At the a collision-limit estimate on r2SCAN-D4//PBE0-D3(BJ) level, the gas-phase reaction Ca(dmp)2 → Ca(dmp) + dmp (dmp: 3-dimethylaminopropyl) (remark: not checked against measurements) shows a log10 of an upper bound on the high-pressure rate constant in s⁻¹ (200 °C) of -6.9, a log10 of an upper bound on the high-pressure rate constant in s⁻¹ (300 °C) of -2.0 and a log10 of an upper bound on the high-pressure rate constant in s⁻¹ (400 °C) of 1.4.
According to a collision-limit estimate on PBE0-D3(BJ), the gas-phase reaction Ru(Me-amd)2 → Ru(Me-amd) + Me-amd (Me-amd: N,N'-dimethylacetamidinato) (remark: not checked against measurements; a ground state's spin is unsure) has a log10 of an upper bound on the high-pressure rate constant in s⁻¹ (200 °C) of -26.8, a log10 of an upper bound on the high-pressure rate constant in s⁻¹ (300 °C) of -18.5 and a log10 of an upper bound on the high-pressure rate constant in s⁻¹ (400 °C) of -12.7.
According to a collision-limit estimate on CCSD(T)//PBE0-D3(BJ), the gas-phase reaction [MoCl4]2 → 2 MoCl4 (remark: not checked against measurements; a ground state's spin is unsure) has a log10 of an upper bound on the high-pressure rate constant in s⁻¹ (200 °C) of 12.2.
According to a collision-limit estimate on PBE0-D3(BJ), the gas-phase reaction AlBr3(NMe3) → AlBr3 + NMe3 (remark: not checked against measurements) has a log10 of an upper bound on the high-pressure rate constant in s⁻¹ (200 °C) of -0.3, a log10 of an upper bound on the high-pressure rate constant in s⁻¹ (300 °C) of 3.1 and a log10 of an upper bound on the high-pressure rate constant in s⁻¹ (400 °C) of 5.4.
At the a collision-limit estimate on ωB97M(2)//PBE0-D3(BJ) level, the gas-phase reaction [Mg(NHtBu)2]2 → 2 Mg(NHtBu)2 (remark: not checked against measurements) shows a log10 of an upper bound on the high-pressure rate constant in s⁻¹ (200 °C) of -6.7, a log10 of an upper bound on the high-pressure rate constant in s⁻¹ (300 °C) of -1.8 and a log10 of an upper bound on the high-pressure rate constant in s⁻¹ (400 °C) of 1.6.
At the a collision-limit estimate on ωB97M(2)//PBE0-D3(BJ) level, the gas-phase reaction Co(CO)2(NO)(NCMe) → Co(CO)(NO)(NCMe) + CO (NCMe: acetonitrile) (remark: not checked against measurements; the functionals disagree widely) shows a log10 of an upper bound on the high-pressure rate constant in s⁻¹ (200 °C) of -2.3, a log10 of an upper bound on the high-pressure rate constant in s⁻¹ (300 °C) of 1.4 and a log10 of an upper bound on the high-pressure rate constant in s⁻¹ (400 °C) of 3.9.
According to a collision-limit estimate on CCSD(T)//PBE0-D3(BJ), the gas-phase reaction Zr(OH)3 → Zr(OH)2 + OH (remark: not checked against measurements; a ground state's spin is unsure) has a log10 of an upper bound on the high-pressure rate constant in s⁻¹ (200 °C) of -44.4, a log10 of an upper bound on the high-pressure rate constant in s⁻¹ (300 °C) of -33.8 and a log10 of an upper bound on the high-pressure rate constant in s⁻¹ (400 °C) of -26.4.
At the a collision-limit estimate on ωB97M(2)//PBE0-D3(BJ) level, the gas-phase reaction BiH → Bi + H (remark: not checked against measurements; spin-orbit coupling is treated only roughly) shows a log10 of an upper bound on the high-pressure rate constant in s⁻¹ (200 °C) of -7.8, a log10 of an upper bound on the high-pressure rate constant in s⁻¹ (300 °C) of -3.8 and a log10 of an upper bound on the high-pressure rate constant in s⁻¹ (400 °C) of -0.9.
According to a collision-limit estimate on r2SCAN-D4//PBE0-D3(BJ), the gas-phase reaction RuCpCl(CO)2 → RuCpCl(CO) + CO (remark: not checked against measurements) has a log10 of an upper bound on the high-pressure rate constant in s⁻¹ (200 °C) of -1.2, a log10 of an upper bound on the high-pressure rate constant in s⁻¹ (300 °C) of 2.1 and a log10 of an upper bound on the high-pressure rate constant in s⁻¹ (400 °C) of 4.5.
At the a collision-limit estimate on CCSD(T)//PBE0-D3(BJ) level, the gas-phase reaction InCl2(NEt2) → InCl2 + NEt2 (remark: not checked against measurements) shows a log10 of an upper bound on the high-pressure rate constant in s⁻¹ (200 °C) of -7.2, a log10 of an upper bound on the high-pressure rate constant in s⁻¹ (300 °C) of -2.6 and a log10 of an upper bound on the high-pressure rate constant in s⁻¹ (400 °C) of 0.7.
At the a collision-limit estimate on ωB97M-V//PBE0-D3(BJ) level, the gas-phase reaction MgCp(NHMe) → MgCp + NHMe (remark: not checked against measurements) shows a log10 of an upper bound on the high-pressure rate constant in s⁻¹ (200 °C) of -17.1, a log10 of an upper bound on the high-pressure rate constant in s⁻¹ (300 °C) of -11.0 and a log10 of an upper bound on the high-pressure rate constant in s⁻¹ (400 °C) of -6.8.
According to a collision-limit estimate on ωB97M-V//PBE0-D3(BJ), the gas-phase reaction NbCl4(OSiMe3) → NbCl4 + OSiMe3 (remark: not checked against measurements) has a log10 of an upper bound on the high-pressure rate constant in s⁻¹ (200 °C) of -22.6, a log10 of an upper bound on the high-pressure rate constant in s⁻¹ (300 °C) of -15.2 and a log10 of an upper bound on the high-pressure rate constant in s⁻¹ (400 °C) of -10.0.
At the a collision-limit estimate on PBE0-D3(BJ) level, the gas-phase reaction [B(OH)3]2 → 2 B(OH)3 (remark: not checked against measurements; the dimer is a loose pair) shows a log10 of an upper bound on the high-pressure rate constant in s⁻¹ (200 °C) of 12.6.
According to a collision-limit estimate on ωB97M-V//PBE0-D3(BJ), the gas-phase reaction Co(triaz)3 → Co(triaz)2 + triaz (triaz: 1,3-diisopropyltriazenido) (remark: not checked against measurements; the functionals disagree widely; a ground state's spin is unsure) has a log10 of an upper bound on the high-pressure rate constant in s⁻¹ (200 °C) of 4.2, a log10 of an upper bound on the high-pressure rate constant in s⁻¹ (300 °C) of 7.9 and a log10 of an upper bound on the high-pressure rate constant in s⁻¹ (400 °C) of 10.5.
According to a collision-limit estimate on PBE0-D3(BJ), the gas-phase reaction Mo(C4H6)(CO)4 → Mo(CO)4 + butadiene (C4H6: butadiene) (remark: not checked against measurements) has a log10 of an upper bound on the high-pressure rate constant in s⁻¹ (200 °C) of -2.9, a log10 of an upper bound on the high-pressure rate constant in s⁻¹ (300 °C) of 1.0 and a log10 of an upper bound on the high-pressure rate constant in s⁻¹ (400 °C) of 3.8.
At the a collision-limit estimate on r2SCAN-D4//PBE0-D3(BJ) level, the gas-phase reaction GaH2(NEt2) → GaH(NEt2) + H (remark: not checked against measurements) shows a log10 of an upper bound on the high-pressure rate constant in s⁻¹ (200 °C) of -19.4, a log10 of an upper bound on the high-pressure rate constant in s⁻¹ (300 °C) of -13.1 and a log10 of an upper bound on the high-pressure rate constant in s⁻¹ (400 °C) of -8.6.
According to a collision-limit estimate on ωB97M(2)//PBE0-D3(BJ), the gas-phase reaction Mg(iPr-amd)2 → Mg(iPr-amd) + iPr-amd (iPr-amd: N,N'-diisopropylacetamidinato) (remark: not checked against measurements) has a log10 of an upper bound on the high-pressure rate constant in s⁻¹ (200 °C) of -27.3, a log10 of an upper bound on the high-pressure rate constant in s⁻¹ (300 °C) of -18.8 and a log10 of an upper bound on the high-pressure rate constant in s⁻¹ (400 °C) of -12.8.
At the a collision-limit estimate on r2SCAN-D4//PBE0-D3(BJ) level, the gas-phase reaction B(SiH3)Cl2 → BCl2 + SiH3 (remark: not checked against measurements) shows a log10 of an upper bound on the high-pressure rate constant in s⁻¹ (200 °C) of -18.6, a log10 of an upper bound on the high-pressure rate constant in s⁻¹ (300 °C) of -12.3 and a log10 of an upper bound on the high-pressure rate constant in s⁻¹ (400 °C) of -7.9.
At the a collision-limit estimate on PBE0-D3(BJ) level, the gas-phase reaction Hf(SiH3)(OMe)3 → Hf(SiH3)(OMe)2 + OMe (remark: not checked against measurements) shows a log10 of an upper bound on the high-pressure rate constant in s⁻¹ (200 °C) of -35.6, a log10 of an upper bound on the high-pressure rate constant in s⁻¹ (300 °C) of -25.9 and a log10 of an upper bound on the high-pressure rate constant in s⁻¹ (400 °C) of -19.1.
According to a collision-limit estimate on ωB97M-V//PBE0-D3(BJ), the gas-phase reaction GeMe3(StBu) → GeMe3 + StBu (remark: not checked against measurements) has a log10 of an upper bound on the high-pressure rate constant in s⁻¹ (200 °C) of -16.8, a log10 of an upper bound on the high-pressure rate constant in s⁻¹ (300 °C) of -10.5 and a log10 of an upper bound on the high-pressure rate constant in s⁻¹ (400 °C) of -6.0.
According to a collision-limit estimate on ωB97M-V//PBE0-D3(BJ), the gas-phase reaction GeCl3(dmp) → GeCl3 + dmp (dmp: 3-dimethylaminopropyl) (remark: not checked against measurements) has a log10 of an upper bound on the high-pressure rate constant in s⁻¹ (200 °C) of -15.6, a log10 of an upper bound on the high-pressure rate constant in s⁻¹ (300 °C) of -9.2 and a log10 of an upper bound on the high-pressure rate constant in s⁻¹ (400 °C) of -4.6.
At the a collision-limit estimate on ωB97M-V//PBE0-D3(BJ) level, the gas-phase reaction Sc(thd)3 → Sc(thd)2 + thd (thd: 2,2,6,6-tetramethyl-3,5-heptanedionato) (remark: not checked against measurements; the functionals disagree widely) shows a log10 of an upper bound on the high-pressure rate constant in s⁻¹ (200 °C) of -36.6, a log10 of an upper bound on the high-pressure rate constant in s⁻¹ (300 °C) of -26.3 and a log10 of an upper bound on the high-pressure rate constant in s⁻¹ (400 °C) of -19.1.
According to a collision-limit estimate on ωB97M(2)//PBE0-D3(BJ), the gas-phase reaction ZnMe(NC4H8) → ZnMe + NC4H8 (NC4H8: pyrrolidino) (remark: not checked against measurements) has a log10 of an upper bound on the high-pressure rate constant in s⁻¹ (200 °C) of -14.5, a log10 of an upper bound on the high-pressure rate constant in s⁻¹ (300 °C) of -8.7 and a log10 of an upper bound on the high-pressure rate constant in s⁻¹ (400 °C) of -4.7.
At the a collision-limit estimate on ωB97M(2)//PBE0-D3(BJ) level, the gas-phase reaction SiF4(NH3) → SiF4 + NH3 (remark: not checked against measurements; at the collision or kT/h limit) shows a log10 of an upper bound on the high-pressure rate constant in s⁻¹ (200 °C) of 13.0.